compound, symmetry, experiment, method, enthalpy of formation [eV atom⁻¹]
Ni6Fe3Si3O16, Pmm2, -, r2SCAN meta-GGA, -1.9
Li3PrBi2, P-3m1, -, r2SCAN meta-GGA, -0.9
silver hexachlororhenate, R-3, -, HSE06+D3, -0.7
K2Mg5AlPb2, I4/mmm, -, r2SCAN meta-GGA, -0.2
sodium manganese dioxide, Pnma, -, r2SCAN+U+rVV10, -2.0
H2B4O7, P21, H2B4O7 (phase not stated): formation enthalpy = -676.5 kcal/mol (298 K), r2SCAN meta-GGA, -2.2
MgPdAs, Pnma, -, r2SCAN meta-GGA, -0.6
CsCaSb, P63/mmc, -, DFT (PBE), -0.6